Computed values

DFT-r2SCAN run on LiSc in #123, 1:1 superlattice finished: electronic DOS in a window of about ±0.4 eV centered on the Fermi energy = 1.129 states/eV per atom
DFT-PBEsol run on ZrHfTiPdSi₄ in #6, 1:1 superlattice finished: electronic DOS in a window of about ±0.4 eV centered on the Fermi energy = 0.525 states/eV per atom
DFT-PBE run on SrGe₂ in #191 finished: electronic DOS in a window of about ±0.4 eV centered on the Fermi energy = 0.434 states/eV per atom
DFT-PBEsol run on LiCdB₂ in #187, 3:3 superlattice finished: electronic DOS in a window of about ±0.4 eV centered on the Fermi energy = 0.177 states/eV per atom
rev-vdW-DF2 run on Ti2MoWSe8 in P-6m2, 2 + 2 superlattice finished: electronic DOS in a window of about ±0.4 eV centered on the Fermi energy = 0.325 states/eV per atom
rev-vdW-DF2 run on ZrTiGe₂ in #38 finished: electronic DOS in a window of about ±0.4 eV centered on the Fermi energy = 0.533 states/eV per atom
DFT-PBEsol run on Ag₃Au₃InSn in #156, 2:2 superlattice (remark: doubtful: the average over energy may be far from the value at the Fermi level itself, and can even change the other way) finished: electronic DOS in a window of about ±0.4 eV centered on the Fermi energy = 0.301 states/eV per atom
DFT-PBEsol run on BaCaZrNbO₆ in #8, 1:1 superlattice (remark: doubtful) finished: electronic DOS in a window of about ±0.4 eV centered on the Fermi energy = 0.202 states/eV per atom
rSCAN run on TiPdPtNiSi₄ in #6, 2:2 superlattice (remark: doubtful: the average over energy may be far from the value at the Fermi level itself, and can even change the other way) finished: electronic DOS in a window of about ±0.4 eV centered on the Fermi energy = 0.518 states/eV per atom
PBE+D3(BJ) run on Pt2SSeTe2 in P3m1 finished: electronic DOS in a window of about ±0.4 eV centered on the Fermi energy = 0.321 states/eV per atom
DFT-PBE run on Li₂F in #164 finished: electronic DOS in a window of about ±0.4 eV centered on the Fermi energy = 0.133 states/eV per atom
DFT (LDA) run on Sn2TeSSe2 in Cm, 1 + 1 superlattice finished: electronic DOS in a window of about ±0.4 eV centered on the Fermi energy = 0.266 states/eV per atom